Calculated properties

amorphous SiO2 with 4.1×10¹⁴ OH/cm², reaction O-H* + Si(OH)(OtBu)3 → O-Si(OH)(OtBu)2* + tBuOH (Si(OH)(OtBu)3 = tris(tert-butoxy)(hydroxy)silane), 1.45 nm² cell | r²SCAN+rVV10 (remark: one patch of a glass that a learned potential made; the slab has a lower form) | length of the new Si-O bond in the product: 1.63 Å